formula  case  functional  remark  C_Q(⁷¹Ga) [MHz]  quadrupole asymmetry parameter η
amorphous InGaZnO4  Ga atom (bonded to 4 O; 2.26 Å from the defect) at interstitial H (charge -1; as a hydroxyl; nearest metals Ga at 2.3 Å, Ga at 2.4 Å, Zn at 2.4 Å, In at 2.6 Å and Zn at 2.7 Å)  DFT (r2SCAN)  such values missed their lab check; a learned potential made the glass; it may ionize in a larger cell; metals trap two of the electrons, and in HSE06 such forms are almost never as stable as charge +1; includes a lasting rearrangement of the glass  -10.5  0.43